[r2SCAN] In-Ga-O in the amorphous phase (In:Ga at. ratio 3:1), In atom (bonded to 6 O; 3.80 Å from the defect) at an O vacancy holding one H (charge +1; as H on metal; the missing O was bonded to 4 In; nearest metals In at 2.1 Å, In at 2.2 Å, In at 2.3 Å, In at 3.0 Å and Ga at 3.3 Å) (remark: such values missed their lab check, which had only other elements; a learned potential made the glass): quadrupole coupling C_Q of ¹¹⁵In = 286 MHz, field-gradient asymmetry η = 0.59
[r2SCAN] amorphous In-Ga-Zn oxide (In:Ga:Zn = 2:2:1), In atom (bonded to 5 O; 3.11 Å from the defect) at interstitial H (charge +1; as a hydroxyl; nearest metals Ga at 2.3 Å, Zn at 2.5 Å, Zn at 2.9 Å, In at 3.0 Å and In at 3.1 Å) (remark: such values missed their lab check, which had only other elements; a learned potential made the glass; the sign means little, as η is near 1): quadrupole coupling C_Q of ¹¹⁵In = -142 MHz, field-gradient asymmetry η = 0.94
[r2SCAN] a-In–Ga–Zn–O with cation ratio In:Ga:Zn = 1:3:2, In atom (bonded to 5 O; 3.63 Å from the defect) at interstitial H (charge -1; as H on metal; nearest metals Zn at 1.6 Å, Ga at 1.8 Å, Zn at 2.8 Å, Zn at 2.9 Å and Ga at 2.9 Å) (remark: such values missed their lab check, which had only other elements; a learned potential made the glass; usually not the lowest form at this charge): quadrupole coupling C_Q of ¹¹⁵In = -157 MHz, field-gradient asymmetry η = 0.61
[LAK on r2SCAN geometries] low-density amorphous InGaZnO4 (5.24 g/cm³), In atom (neighbours O at 2.09, 2.10, 2.15, 2.28, 2.34 and 2.40 Å; nearest metal Zn at 3.17 Å; 2.78 Å from the defect) at interstitial H (charge +1; as a hydroxyl; nearest metals Zn at 2.5 Å, Zn at 2.5 Å, In at 2.8 Å, In at 2.8 Å and Ga at 2.9 Å) (remark: such values missed their lab check, which had only other elements; a learned potential made the glass; includes a lasting rearrangement of the glass): quadrupole coupling C_Q of ¹¹⁵In = -240 MHz, field-gradient asymmetry η = 0.85
[HSE06 on r2SCAN geometries] a-In–Ga–Zn–O with cation ratio In:Ga:Zn = 3:1:2, In atom (bonded to 5 O; 3.82 Å from the defect) at an O vacancy (charge +2; the missing O was bonded to 1 In and 2 Zn; nearest metals Zn at 2.2 Å, In at 2.6 Å, Zn at 2.9 Å, Zn at 3.2 Å and In at 3.2 Å) (remark: such values missed their lab check, which had only other elements; a learned potential made the glass): quadrupole coupling C_Q of ¹¹⁵In = -183 MHz
[r2SCAN with semicore states] a-In–Ga–Zn–O with cation ratio In:Ga:Zn = 10:1:1, In atom (bonded to 6 O at 2.04 to 2.52 Å), pristine, quenched model 3 (remark: such values missed their lab check, which had only other elements; a learned potential made the glass): quadrupole coupling C_Q of ¹¹⁵In = -350 MHz
[r2SCAN] a-In–Ga–Zn–O with cation ratio In:Ga:Zn = 4:2:3, In atom (bonded to 6 O; 3.75 Å from the defect) at interstitial H (charge -1; as H on metal; nearest metals Zn at 1.6 Å, In at 1.9 Å, In at 2.4 Å, In at 3.1 Å and In at 3.2 Å) (remark: such values missed their lab check, which had only other elements; a learned potential made the glass; usually not the lowest form at this charge; includes a lasting rearrangement of the glass): quadrupole coupling C_Q of ¹¹⁵In = -187 MHz, field-gradient asymmetry η = 0.23
[LAK on r2SCAN geometries] a-In–Ga–Zn–O with cation ratio In:Ga:Zn = 3:1:1, In atom (bonded to 4 O; to 5 O without the defect; 2.16 Å from the defect) at an O vacancy (charge 0; the missing O was bonded to 2 In and 1 Zn; nearest metals In at 1.3 Å, In at 2.2 Å, Zn at 2.8 Å, Ga at 3.2 Å and In at 3.5 Å) (remark: such values missed their lab check, which had only other elements; a learned potential made the glass; includes a lasting rearrangement of the glass; the sign means little, as η is near 1): quadrupole coupling C_Q of ¹¹⁵In = -266 MHz